* NiWO4 (Cmcm): r2SCAN+U magnetization M 0.00 μ_B/atom